First-principles data

| compound | case | theory | length of the new Si-P bond in the product [Å] | length of the new N-In bond in the product [Å] |
|---|---|---|---|---|
| pristine InP(110) surface | reaction SiMe3(NMe2) → SiMe3* + NMe2* (dissociative adsorption), surface supercell of 1.47 nm² | r2SCAN+rVV10 | 2.27 | 2.08 |